Within GFN1-xTB (tight binding), wurtzite gallium arsenide (space group P6$_{3}$mc) is found to have an elastic stiffness c44 of 21.74 GPa. tetragonal CoPt$_{3}$Ni$_{2}$ (space group P4/mmm) was studied in PET-OMat-S (machine-learned potential), where its elastic stiffness c44 equals 110.3 GPa, its isotropic Poisson ratio (VRH) equals 0.302, its longitudinal sound velocity v$_{l}$ (polycrystalline) equals 4.457 km s⁻¹, its transverse wave speed c$_{T}$ in a polycrystalline solid equals 2.372 km s⁻¹ and its θ$_{D}$ from the mean sound velocity equals 332.5 K. rhombohedral BiSbSe$_{3}$ (space group R3m) was studied in PBE+D3(BJ), where its elastic stiffness c44 equals 29.90 GPa and its isotropic Poisson ratio (VRH) equals 0.241. tetragonal Al$_{4}$PAs$_{2}$Sb (space group P$\bar{4}$2m) was studied in PET-OMat-S (machine-learned potential), where its elastic stiffness c44 equals 47.37 GPa, its max. Γ phonon freq. (computed cell) equals 379.4 cm^-1, its isotropic Poisson ratio (VRH) equals 0.261, its empirically estimated Vickers hardness equals 5.507 GPa, its longitudinal sound velocity v$_{l}$ (polycrystalline) equals 5.681 km s⁻¹ and its transverse wave speed c$_{T}$ in a polycrystalline solid equals 3.231 km s⁻¹. Within GGA-PBE, rhombohedral In$_{3}$Ga$_{2}$P$_{2}$As$_{3}$ (space group R3m) is found to have an elastic stiffness c44 of 27.62 GPa.